| Formula | System | Method | Remark | Result |
|---|---|---|---|---|
| vapor-phase SiHCl insertion into a bond of Si(CH₃)₄ producing CH₃SiHClSi(CH₃)₂CH₃ | - | ωB97M-V//ωB97X-D3(BJ) | this method missed its lab check on activation energies | activation enthalpy at 298 K (from separated reactants, singlet path) 70.8 kJ/mol |
| abstraction reaction OH + Co(acac)2 → H₂O + Co(CH₃C(O)CHC(CH₂)O)(acac) (gas phase) | acac: acetylacetonate | ωB97M-V//ωB97X-D3(BJ) | this method missed its lab check on activation energies | activation enthalpy at 298 K (from separated reactants, quintet path) -3.0 kJ/mol |
| the gas-phase addition Mo((CH3)3CN)2Cl2 + SiH2Cl2 → Mo(SiH2ClNC(CH3)3)((CH3)3CN)Cl3 | - | PBE0-D3(BJ)//ωB97X-D3(BJ) | not checked against measurements; part of the path wasn't followed, so the barrier may be higher | activation enthalpy at 298 K (from separated reactants, singlet path) 54.9 kJ/mol |
| gas-phase ligand exchange NbH3Cp2 + Zn(C2H5)2 → NbH2(C2H5)Cp2 + ZnH(C2H5) | - | ωB97M-V//ωB97X-D3(BJ) | not checked against measurements | activation enthalpy at 298 K (from separated reactants, singlet path) 136.4 kJ/mol |
| the gas-phase protolysis WO2(OH)Cl + H2O → WO2(OH)2 + HCl | - | PBE0-D3(BJ)//ωB97X-D3(BJ) | the same calculation in ωB97M-V missed its lab check on activation energies | activation enthalpy at 298 K (from separated reactants, singlet path) 32.8 kJ/mol |
| homogeneous gas-phase protolytic reaction between AlCl₂F and HCl producing AlCl₃ and HF | - | CCSD(T)//ωB97X-D3(BJ) | the same calculation in ωB97M-V missed its lab check on activation energies; the saddle lies below the separated products | activation enthalpy at 298 K (from separated reactants, singlet path) -9.7 kJ/mol |
| gas-phase abstraction Ru(acac)2(CO)2 + CH3 → Ru(CH3C(O)CHC(CH2)O)(acac)(CO)2 + CH4 | acac: acetylacetonate | PW6B95-D3(BJ)//ωB97X-D3(BJ) | the same calculation in ωB97M-V missed its lab check on activation energies | activation enthalpy at 298 K (from separated reactants, doublet path) 26.4 kJ/mol |
| Ir(Me-amd)(CO) + CH₃CH₂I → Ir(Me-amd)(C₂H₅)I(CO) oxidative addition in the gas phase | Me-amd: N,N'-dimethylacetamidinate | r²SCAN-D4//ωB97X-D3(BJ) | the same calculation in ωB97M-V missed its lab check on activation energies; backside and radical paths weren't searched | activation enthalpy at 298 K (from separated reactants, singlet path) -72.2 kJ/mol |
| gas-phase reaction of Pt(CH₃)₂(CO) with CH₃OH giving the oxidative-addition product PtH(CH₃O)(CH₃)₂(CO) | - | CCSD(T)//ωB97X-D3(BJ) | the same calculation in ωB97M-V missed its lab check on activation energies; its basis overbinds saddles with such heavy atoms, so the barrier is probably too low | activation enthalpy at 298 K (from separated reactants, singlet path) 93.5 kJ/mol |
| gas-phase ligand exchange Al(CH3CH(CH3)O)(CH3)2 + SiCl(CH3)3 → Al(CH3)2Cl + Si(CH3)3(OCH(CH3)2) | - | r²SCAN-D4//ωB97X-D3(BJ) | not checked against measurements | activation enthalpy at 298 K (from separated reactants, singlet path) -14.5 kJ/mol |
| gas-phase abstraction reaction of HfF₄ with GeH₃ to give HfF₃ and GeH₃F | - | CCSD(T)//ωB97X-D3(BJ) | the same calculation in ωB97M-V missed its lab check on activation energies; the saddle lies below the separated products; strong spin-orbit coupling is left out; its basis overbinds saddles with such heavy atoms, so the barrier is probably too low | activation enthalpy at 298 K (from separated reactants, doublet path) 92.1 kJ/mol |
| the gas-phase oxidative addition Rh(C2H4)Cp + HF → RhH(C2H4)CpF | - | ωB97M-V//ωB97X-D3(BJ) | this method missed its lab check on activation energies | activation enthalpy at 298 K (from separated reactants, singlet path) 21.4 kJ/mol |
| homogeneous gas-phase protolytic reaction between Zn(C₂H₅)₂ and H₂O₂ producing Zn(C₂H₅)(OOH) and C₂H₆ | - | PBE0-D3(BJ)//ωB97X-D3(BJ) | the same calculation in ωB97M-V missed its lab check on activation energies | activation enthalpy at 298 K (from separated reactants, singlet path) 47.2 kJ/mol |
| gas-phase ligand exchange Cu(acac)2 + Al(CH3)3 → Cu(acac)(CH3) + Al(acac)(CH3)2 | acac: acetylacetonate | PBE0-D3(BJ)//ωB97X-D3(BJ) | not checked against measurements | activation enthalpy at 298 K (from separated reactants, doublet path) -1.5 kJ/mol |
| protolytic cleavage of a ligand from RhCl₃ by HN(CH₃)₂ yielding Rh(N(CH₃)₂)Cl₂ and HCl in the gas phase | - | r²SCAN-D4//ωB97X-D3(BJ) | the same calculation in ωB97M-V missed its lab check on activation energies; a ground state's spin is unsure | activation enthalpy at 298 K (from separated reactants, singlet path) -54.6 kJ/mol |
| exchange reaction BBr₃(g) + Al(C₂H₅)₃(g) → BBr₂CH₂CH₃(g) + Al(C₂H₅)₂Br(g) | - | r²SCAN-D4//ωB97X-D3(BJ) | not checked against measurements | activation enthalpy at 298 K (from separated reactants, singlet path) -5.9 kJ/mol |
| gas-phase oxidative addition NbHCp2 + NH3 → NbH2(NH2)Cp2 | - | r²SCAN-D4//ωB97X-D3(BJ) | the same calculation in ωB97M-V missed its lab check on activation energies | activation enthalpy at 298 K (from separated reactants, triplet path) 170.9 kJ/mol |
| the gas-phase protolysis Al(CH3)3 + PH3 → Al(CH3)2(PH2) + CH4 | - | CCSD(T)//ωB97X-D3(BJ) | the same calculation in ωB97M-V missed its lab check on activation energies | activation enthalpy at 298 K (from separated reactants, singlet path) 90.0 kJ/mol |
| homogeneous gas-phase protolytic reaction between MoOCl₄ and PH₃ producing MoO(PH₂)Cl₃ and HCl | - | ωB97M-V//ωB97X-D3(BJ) | this method missed its lab check on activation energies | activation enthalpy at 298 K (from separated reactants, singlet path) 58.0 kJ/mol |
| gas-phase reaction of Ir(CH₂CHCH₂)(CO)₂ with CH₃OH giving the oxidative-addition product IrH(CH₂CHCH₂)(CH₃O)(CO)₂ | - | r²SCAN-D4//ωB97X-D3(BJ) | the same calculation in ωB97M-V missed its lab check on activation energies | activation enthalpy at 298 K (from separated reactants, singlet path) 108.0 kJ/mol |
| exchange reaction MoF₆(g) + GeH₄(g) → MoHF₅(g) + GeH₃F(g) | - | ωB97M-V//ωB97X-D3(BJ) | not checked against measurements | activation enthalpy at 298 K (from separated reactants, singlet path) 111.0 kJ/mol |
| gas-phase ligand exchange WH2Cp2 + Al(N(CH3)2)3 → WH(N(CH3)2)Cp2 + AlH(N(CH3)2)2 | - | PBE0-D3(BJ)//ωB97X-D3(BJ) | not checked against measurements; the saddle lies below the separated products | activation enthalpy at 298 K (from separated reactants, singlet path) 100.9 kJ/mol |
| homogeneous gas-phase protolytic reaction between SiH₂IOH and H₂O producing SiH₂(OH)₂ and HI | - | CCSD(T)//ωB97X-D3(BJ) | the same calculation in ωB97M-V missed its lab check on activation energies; its basis overbinds saddles with such heavy atoms, so the barrier is probably too low | activation enthalpy at 298 K (from separated reactants, singlet path) 49.0 kJ/mol |
| exchange reaction MoO₂Br₂(g) + Ga(CH₃)₃(g) → MoO₂(CH₃)Br(g) + Ga(CH₃)₂Br(g) | - | r²SCAN-D4//ωB97X-D3(BJ) | not checked against measurements | activation enthalpy at 298 K (from separated reactants, singlet path) -8.0 kJ/mol |